First-principles data

Within ωB97X-D3(BJ), the product complex of the vapor-phase ligand redistribution MoH(O)2Cl + SiH4 → MoH2(O)2 + SiH3Cl (spin multiplicity 1) is found to have a Mo-Cl bond length (bond that breaks during the reaction) of 2.66 angstrom, a Mayer bond order for the molybdenum–chlorine bond that undergoes cleavage in the reaction of 0.39, a Si-H bond length (bond that breaks during the reaction) of 2.57 angstrom, a Mayer bond order for the silicon–hydrogen bond that undergoes cleavage in the reaction of 0.04, a distance between the Mo and H atoms that become bonded in the reaction of 1.72 angstrom and a Mo-H MBO (bond formed on reaction) of 0.88.